{"formula": "In3GaP2Sb2", "sg": "Amm2, no. 38", "xc": "DFT-LDA", "remark": "doubtful: it includes the strain energy of another functional's geometry", "formation enthalpy [eV per atom]": -0.10}
{"formula": "Zn2SnTe3", "sg": "P-3m1", "xc": "DFT (PBEsol)", "formation enthalpy [eV per atom]": -0.21}
{"formula": "Ge2W", "sg": "I4/mmm, no. 139", "xc": "HSE06 hybrid DFT", "formation enthalpy [eV per atom]": 0.05}
{"formula": "CdI3", "sg": "C2, no. 5", "xc": "DFT (PBEsol)", "formation enthalpy [eV per atom]": -0.65}
{"formula": "HfMoNb", "sg": "P3m1, no. 156", "xc": "SCAN+rVV10", "formation enthalpy [eV per atom]": -0.05}
{"formula": "Ta2FeIr2CoAl2", "sg": "P-4m2", "xc": "r2SCAN meta-GGA", "remark": "doubtful: it includes the strain energy of another functional's geometry", "formation enthalpy [eV per atom]": -0.66}
{"formula": "In8P7As", "sg": "Fmm2, no. 42", "xc": "DFT (PBEsol)", "formation enthalpy [eV per atom]": -0.20}
{"formula": "V3WCo2Ge3", "sg": "Amm2, no. 38", "xc": "r2SCAN meta-GGA", "formation enthalpy [eV per atom]": -0.18}
{"formula": "Zr6IrSb2", "sg": "P-62m, no. 189", "xc": "MACE-MPA-0 (machine-learned potential)", "formation enthalpy [eV per atom]": -0.69}
{"formula": "LuGeNO2", "sg": "Imma, no. 74", "xc": "r2SCAN meta-GGA", "formation enthalpy [eV per atom]": -1.97}
{"formula": "La2GaTe", "sg": "P4/mmm, no. 123", "xc": "DFT (PBEsol)", "formation enthalpy [eV per atom]": -1.00}
{"formula": "Hf5Pd2", "sg": "I4/mmm, no. 139", "xc": "DFT-LDA", "remark": "doubtful: it includes the strain energy of another functional's geometry", "formation enthalpy [eV per atom]": -0.30}
{"formula": "Zr2Rh4CoNi", "sg": "Cmmm, no. 65", "xc": "DFT (PBEsol)", "formation enthalpy [eV per atom]": -0.57}
{"formula": "YNb2Al4", "sg": "I4/mmm, no. 139", "xc": "DFT (PBEsol)", "formation enthalpy [eV per atom]": -0.43}
{"formula": "Nb2TiWC4", "sg": "P3m1, no. 156", "xc": "vdW-DF3-opt2", "formation enthalpy [eV per atom]": -0.11}
{"formula": "CuFeCl3I", "sg": "P1, no. 1", "xc": "DFT (PBEsol)", "remark": "not the ground state", "formation enthalpy [eV per atom]": -0.63}